Simulation summary

Calculations on the reaction Cl* + H* → HCl(g) (recombinative desorption) at neighbouring atoms of two dimers in one row (Si-Cl and Si-H) on otherwise H-terminated Si(001)-(2×1) with one Ga atom as the dimer partner of the first atom (H-free Ga, 2.36 nm² cell) with RPBE//r2SCAN+rVV10 (remark: not checked against measurements) yield an energy of reaction to the separated products of 2.68 eV, a reaction energy to the adsorbed products, before desorption of 2.71 eV and a desorption energy of the volatile product of -0.02 eV.
Calculations on the reaction [C4H9S]* + Hf(NMe2)4 → NMe2* + [C4H9S]Hf(NMe2)3 (Hf(NMe2)4 = tetrakis(dimethylamido)hafnium) at a full inhibitor layer of butanethiol (bound by BuSH + OH* → C4H9S* + H2O; 5.2 per nm²), less one molecule per cell, on a-InGaZnO4 (6.9 OH/nm²) (1.16 nm² supercell) with HSE06-D3(BJ)//r2SCAN+rVV10 (remark: not checked against measurements; one patch of a glass that a learned potential made; the slab has a lower form) yield a reaction energy from the separated reactants to the adsorbed products of 0.27 eV and an energy of the separated products relative to the separated reactants of 1.02 eV.
Calculations on the reaction (Cp)* → CHCHCHCHCH* on Si-terminated TaSi2(10-12) with r2SCAN+rVV10//rev-vdW-DF2 (remark: not checked against measurements) yield a ΔE_rxn (species adsorbed separately) of -0.23 eV.
Calculations on the reaction O-H* + Hf(MeCp)2Me2 → O-Hf(MeCp)2Me* + CH4 (Hf(MeCp)2Me2 = dimethylbis(methylcyclopentadienyl)hafnium) at a full inhibitor layer of aniline (bound by aniline + OH* → C6H6N* + H2O; 4.2 per nm²), less one molecule per cell, on a-HfO2 (6.7 OH/nm²) (1.19 nm² supercell) with ωB97M-V//r2SCAN+rVV10 (remark: not checked against measurements; a surface atom is drawn up, over an unknown barrier; one patch of a glass that a learned potential made) yield a reaction energy from the separated reactants to the adsorbed products of -0.46 eV and an energy of the separated products relative to the separated reactants of -0.46 eV.
Calculations on the reaction AlH(acac)* → Al(acac)* + H* on Al-terminated θ-CuAl2(001) (acac: acetylacetonate) with rev-vdW-DF2 (remark: this method puts whole depositions too far uphill; the surface itself rearranges) yield a ΔE_rxn (species adsorbed separately) of 0.69 eV.
With rev-vdW-DF2//r2SCAN+rVV10, we obtain for the reaction Si-H* + GeH4 → Si-GeH3* + H2 on Si(100) (2×1) reconstructed surface with every dimer atom capped by one H (1.18 nm² supercell) (remark: not checked against measurements) a reaction energy (from the separated reactants to the separated products, with the product in its lowest form found) of -0.35 eV.
With rev-vdW-DF2, we obtain for the N2H4* + F* → NH2NH* + HF* step on the (110) surface of W (remark: not checked against measurements) a ΔE_rxn (species adsorbed separately) of 0.28 eV.
Calculations on the RhCl3* + Zn* → RhCl2* + ZnCl* step on the (111) surface of Rh with rev-vdW-DF2 (remark: this method puts whole depositions too far uphill) yield a ΔE_rxn (species adsorbed separately) of -0.08 eV.
With RPBE//rev-vdW-DF2, we obtain for the CH3N(CH3)CH2C(CH3)O* + O* → CH3N(CH3)CH2C(CH2)O* + OH* step on the (111) surface of Cu (remark: not checked against measurements) a ΔE_rxn (species adsorbed separately) of 0.10 eV.
With r2SCAN+rVV10, we obtain for the reaction B-O + HCl → B-Cl + H-O of one molecule with one B-O bond in borophosphosilicate glass with three B and two P to 14 Si (modelled as Si28B6P4O75) (lowest found in a search over such bonds) (remark: this method missed its lab check on reaction energies; the glass is a bond-switching model; the attacked bond doesn't fully break) a net reaction energy E_rxn (reference: molecule in vacuum and empty glass matrix, negative values favorable) of -0.51 eV.
With ωB97M-V//r2SCAN+rVV10, we obtain for the reaction Si-H* + SiMe3(NMe2) → Si-SiMe3* + HNMe2 (SiMe3(NMe2) = (dimethylamino)trimethylsilane) on 4H-SiC(0001):H (one Si–H bond per topmost Si) (0.98 nm² supercell) (remark: not checked against measurements; on the hexagonally stacked one of this polytype's two terraces) a reaction energy from the separated reactants to the adsorbed products of 0.43 eV, an energy of the separated products relative to the separated reactants of 0.78 eV and a ΔE_des (gaseous product) of 0.35 eV.
With RPBE//rev-vdW-DF2, we obtain for the reaction CHCHCH* → C2H2* + CH* on Si-terminated tetragonal MoSi2(112) (remark: not checked against measurements; the surface itself rearranges) a ΔE_rxn (species adsorbed separately) of 0.01 eV.
Calculations on the reaction O-H* + Ru(EtCp)(NC4H4) → O-Ru(NC4H4)* + EtCpH (Ru(EtCp)(NC4H4) = (ethylcyclopentadienyl)(pyrrolyl)ruthenium) on model native oxide of W: a-WO3, 4.1 OH nm⁻² (1.46 nm² supercell) with optB88-vdW//r2SCAN+rVV10 (remark: not checked against measurements; one patch of a glass that a learned potential made) yield a reaction energy from the separated reactants to the adsorbed products of -0.54 eV, an energy of the separated products relative to the separated reactants of 0.91 eV and a ΔE_des (gaseous product) of 1.45 eV.
Calculations on the reaction Si2Cl6* → 2 SiCl3* on Si-terminated IrSi(011) (axes b < a < c) with r2SCAN+rVV10//rev-vdW-DF2 (remark: not checked against measurements) yield a ΔE_rxn (species adsorbed separately) of -2.87 eV.
Calculations on cleavage of bromine from surface-bound SiBrCl, with SiCl and Br both staying adsorbed, on NbSi2(10-12) terminated by silicon with rev-vdW-DF2 (remark: not checked against measurements) yield a ΔE_rxn (species adsorbed separately) of -0.97 eV.
With rev-vdW-DF2, we obtain for CH2C* dissociation to CHC* + H* on the CoSi(100) surface exposing both Co and Si (remark: not checked against measurements) a ΔE_rxn (species adsorbed separately) of 0.65 eV.
Calculations on the reaction N-H* + Ru(EtCp)2 → N-Ru(EtCp)* + EtCpH (Ru(EtCp)2 = bis(ethylcyclopentadienyl)ruthenium) at a full inhibitor layer of butyltrihydroxysilane (bound by Si(nBu)(OH)3 + NH2* → SiC4H11O3* + NH3; 3.4 per nm²), less one molecule per cell, on a-Si3N4 with 4.3 NH2/nm² and 4.3 NH/nm² (1.16 nm² supercell) with ωB97M-V//r2SCAN+rVV10 (remark: not checked against measurements; its edge-sharing tetrahedra may be unusually reactive; one patch of a glass that a learned potential made; the reference layer relaxed to a lower form; the separated products may be too high; the slab has a lower form) yield an energy of the separated products relative to the separated reactants of 2.37 eV.
With rev-vdW-DF2, we obtain for the elementary step *SiHN(C(CH3)(NCH(CH3)2))(CH(CH3)2) → *SiH + *iPr-amd on the Si termination of NiSi2(111) (iPr-amd: N,N'-diisopropylacetamidinate) (remark: not checked against measurements) a ΔE_rxn (species adsorbed separately) of -0.08 eV.
With optB88-vdW//rev-vdW-DF2, we obtain for CH2* dissociation to CH* + H* on the Al3Sc(111) surface exposing both Al and Sc (remark: not checked against measurements) a ΔE_rxn (species adsorbed separately) of 0.41 eV.
Calculations on the reaction Ru(chd)(CO)3* → Ru(cyclo[CH2CHCHCHCHCH])(CO)3* + H* on Ru(10-15) (chd: 1,3-cyclohexadiene) with optB88-vdW//rev-vdW-DF2 (remark: this method puts whole depositions too far uphill) yield a ΔE_rxn (species adsorbed separately) of -1.18 eV.
Calculations on the reaction Mo(EtCp)* + H* → Mo* + EtCpH* on Mo(110) (EtCpH: 1-ethylcyclopentadiene) with optB88-vdW//rev-vdW-DF2 (remark: this method puts whole depositions too far uphill) yield a ΔE_rxn (species adsorbed separately) of 0.59 eV.
Calculations on the reaction Al(CH2CHCH2)Cl* → Al(CH2CHCH2)* + Cl* on Al/Ir-terminated IrAl(110) with optB88-vdW//rev-vdW-DF2 (remark: this method puts whole depositions too far uphill) yield a ΔE_rxn (species adsorbed separately) of 0.80 eV.
Calculations on the reaction cyclo[C(CH2CH3)(SiCl3)CHCHCHCH]* → (EtCp)* + SiCl3* on Ni/Si-terminated NiSi(010) (axes b < a < c) with RPBE//rev-vdW-DF2 (remark: not checked against measurements) yield a ΔE_rxn (species adsorbed separately) of -0.58 eV.
With HSE06-D3(BJ)//r2SCAN+rVV10 with a CCSD(T) cluster correction, we obtain for the etch step (*O)3ZrF + HF(g) + H2O(g) → (*O)2ZrF2···*OH + H2O(g) (HF adding across the Zr-O back bond, with H2O as the proton's relay; Zr in place of the reacting Si atom) on SiO2(101) surface in the α-cristobalite phase with a silanol number of 4.9 OH/nm² (single silanols) (1.63 nm² surface cell) (remark: not checked against measurements) an energy of the separated products relative to the separated reactants of -0.92 eV and a reaction energy from separated reactants to adsorbed products of -1.69 eV.